DFT results

We ran r2SCAN on Cu2InGaS4 (space group I-4) and found that its density is 4.594 g/cm³, its mean distance to the nearest neighbour is 2.323 Å, its lattice constant a is 5.416 Å, its lattice constant c is 10.84 Å and its mean distance from In to its 4 nearest neighbours is 2.478 Å. We ran HSE06 on La3YO8 (space group Cm) and found that its density is 5.945 g/cm³, its mean distance to the nearest neighbour is 2.035 Å, its lattice constant a is 13.92 Å, its lattice constant b is 4.033 Å, its lattice constant c is 6.731 Å and its β of the conventional cell is 110.5 °. When LaCdGa2Al (space group I-4m2) is calculated with r2SCAN, the density is 6.493 g/cm³, the mean distance to the nearest neighbour is 2.726 Å, the lattice constant a is 4.389 Å, the lattice constant c is 11.09 Å and the mean distance from the Cd site to its 4 nearest neighbours is 2.681 Å. We ran r2SCAN on Li2SiSe3 (space group Cc) and found that its density is 3.367 g/cm³, its mean distance to the nearest neighbour is 2.339 Å, its lattice constant a is 6.829 Å, its lattice constant b is 12.54 Å, its lattice constant c is 6.605 Å and its β of the conventional cell is 103.4 °. We ran r2SCAN on Ga4SbAs3 (space group Cm) and found that its density is 5.357 g/cm³, its mean distance to the nearest neighbour is 2.480 Å, its lattice constant a is 15.20 Å, its lattice constant b is 4.079 Å, its lattice constant c is 7.063 Å and its β of the conventional cell is 117.7 °. We ran r2SCAN on cubic gallium(III) nitride ((110) plane strained biaxially by +3%) and found that its density is 5.811 g/cm³, its mean distance to the nearest neighbour is 1.967 Å, its shortest distance from Ga to its first shell of neighbours is 1.967 Å, its longest distance from Ga to its first shell of neighbours is 1.996 Å and its strain normal to the (110) plane is -1.410 %. As measured, unstrained GaN (zincblende, F-43m) has a density of 6.08 g/cm³. When Ta2PdSb3 (space group P-4m2) is calculated with r2SCAN, the density is 11.34 g/cm³, the mean distance to the nearest neighbour is 2.829 Å, the lattice constant a is 3.830 Å, the lattice constant c is 8.326 Å and the mean distance from the Ta site to its 9 nearest neighbours is 2.903 Å. We ran r2SCAN on IrPTe (space group P213) and found that its density is 10.45 g/cm³, its mean distance to the nearest neighbour is 2.451 Å, its lattice constant a is 6.063 Å and its mean distance from the P site to its 4 nearest neighbours is 2.443 Å. We ran r2SCAN on LiAg2Si (space group Fm-3m) and found that its density is 6.874 g/cm³, its mean distance to the nearest neighbour is 2.700 Å, its lattice constant a is 6.234 Å and its mean distance from the Ag site to its 8 nearest neighbours is 2.700 Å. When triiron silicide (space group Fm-3m) (-3.6% [110] uniaxial strain) is calculated with r2SCAN, the density is 7.250 g/cm³, the mean distance to the nearest neighbour is 2.441 Å, the shortest distance from Fe to its first shell of neighbours is 2.440 Å, the longest distance from Fe to its first shell of neighbours is 2.455 Å and the mean transverse strain is 2.326 %. Measurements on unstrained Fe3Si (D0_3, Fm-3m) find a density of 7.25 g/cm³ (from lattice parameters). We ran r2SCAN on Mg2CdZnSe3S (space group Cm) and found that its density is 4.093 g/cm³, its mean distance to the nearest neighbour is 2.472 Å, its lattice constant a is 15.29 Å, its lattice constant b is 4.135 Å, its lattice constant c is 7.184 Å and its β of the conventional cell is 117.8 °. When Cu2Au (space group Immm) is calculated with r2SCAN, the density is 13.23 g/cm³, the mean distance to the nearest neighbour is 2.606 Å, the lattice constant a is 2.752 Å, the lattice constant b is 3.591 Å, the lattice constant c is 8.231 Å and the mean distance from the Cu site to its 12 nearest neighbours is 2.674 Å. When Na2AgAuSe2 (space group P-6m2) is calculated with r2SCAN, the density is 6.204 g/cm³, the mean distance to the nearest neighbour is 2.794 Å, the lattice constant a is 4.453 Å, the lattice constant c is 7.930 Å and the mean distance from the Se site to its 3 nearest neighbours is 2.571 Å. When K2PBr5 (space group C2) is calculated with r2SCAN, the density is 2.617 g/cm³, the mean distance to the nearest neighbour is 2.679 Å, the lattice constant a is 13.79 Å, the lattice constant b is 6.118 Å, the lattice constant c is 8.970 Å and the β of the conventional cell is 121.5 °. We ran r2SCAN on beta-triberyllium dinitride and found that its density is 2.688 g/cm³, its mean distance to the nearest neighbour is 1.686 Å, its lattice constant a is 2.840 Å, its lattice constant c is 9.741 Å and its mean distance from the Be site to its first shell of neighbours is 1.738 Å. In the lab, it shows a density of 2.71 g/cm³ (β, hexagonal, theoretical (X-ray) density) and a = 2.841, c = 9.693 Å (hexagonal high-temperature form). We ran PBEsol on geikielite (MgTiO3) (space group R-3) and found that its density is 3.912 g/cm³, its mean distance to the nearest neighbour is 1.901 Å, its lattice constant a is 5.050 Å, its lattice constant c is 13.85 Å and its mean distance from the Ti site to its 6 nearest neighbours is 1.980 Å. As measured, it has a density of 3.85 g/cm³ (hexagonal, 298 K) and a = 5.052, c = 13.893 Å (ilmenite, 298 K). When In2IClBr4 (space group P1) is calculated with HSE06+D3, the density is 4.385 g/cm³, the mean distance to the nearest neighbour is 2.662 Å, the lattice constant a is 6.722 Å, the lattice constant b is 6.847 Å, the lattice constant c is 7.024 Å and the mean distance from Cl to its 2 nearest neighbours is 2.566 Å. We ran r2SCAN on Ti5S4 (space group I4/m) and found that its density is 4.122 g/cm³, its mean distance to the nearest neighbour is 2.473 Å, its lattice constant a is 9.382 Å, its lattice constant c is 3.365 Å and its mean distance from the Ti site to its first shell of neighbours is 2.608 Å. We ran r2SCAN on TiCu (space group Cmmm) and found that its density is 6.595 g/cm³, its mean distance to the nearest neighbour is 2.613 Å, its lattice constant a is 6.312 Å, its lattice constant b is 6.706 Å, its lattice constant c is 2.651 Å and its mean distance from the Cu site to its 13 nearest neighbours is 2.779 Å. Experimentally, TiCu (amorphous) has a density of 6.25 g/cm³. We ran PBEsol on VFeCoZn (space group F-43m) and found that its density is 8.611 g/cm³, its mean distance to the nearest neighbour is 2.437 Å, its lattice constant a is 5.628 Å and its mean distance from the Zn site to its 8 nearest neighbours is 2.437 Å. We ran r2SCAN on NbRhPtAg (space group I-4m2) and found that its density is 13.26 g/cm³, its mean distance to the nearest neighbour is 2.779 Å, its lattice constant a is 4.051 Å, its lattice constant c is 7.613 Å and its mean distance from the Ag site to its 12 nearest neighbours is 2.808 Å. When MgTiCu2 (space group P4/mmm) is calculated with r2SCAN, the density is 5.569 g/cm³, the mean distance to the nearest neighbour is 2.645 Å, the lattice constant a is 3.073 Å, the lattice constant c is 6.293 Å and the mean distance from the Ti site to its 8 nearest neighbours is 2.605 Å. We ran r2SCAN on Ca3Cd2Cu2As4 (space group P-3m1) and found that its density is 5.376 g/cm³, its mean distance to the nearest neighbour is 2.692 Å, its lattice constant a is 4.262 Å, its lattice constant c is 15.15 Å and its mean distance from the Cd site to its 7 nearest neighbours is 2.883 Å. We ran r2SCAN on Pb3ZnSe2Te2 (space group Amm2) and found that its density is 7.273 g/cm³, its mean distance to the nearest neighbour is 2.763 Å, its lattice constant a is 4.354 Å, its lattice constant b is 11.84 Å, its lattice constant c is 9.748 Å and its mean distance from the Pb site to its 4 nearest neighbours is 3.086 Å.